Computed values

* MnFe₂Co₈Ni(010) surface in Cmm2, film thickness 5.2 Å: HSE06 D(E) averaged from about 0.2 eV below to about 0.2 eV above E_F 0.271 states/eV per atom, spin polarization near the Fermi level -0.07 %, maximum atom-resolved spin moment 3.735 μB